First-principles data

| Compound | Space group | System | Theory | Remark | q<sub>Bader</sub>(Sn) [e] | Minimum Sn-Ru distance [Å] | Length increase ΔL perpendicular to the sheet [Å] |
|---|---|---|---|---|---|---|---|
| Ru | P6<sub>3</sub>/mmc | decohesion at a (0001) layer of tin atoms substituting for ruthenium, Sn coverage 3.95 atoms nm⁻² or 1 per 4 primitive 1×1 cells of the plane, no net cell charge, cut through a 2.13 Å interlayer gap, Sn embedded in the bulk before separation | r2SCAN | r2SCAN probably overstates the clean faces' magnetism | 0.75 | 2.704 | 0.11 |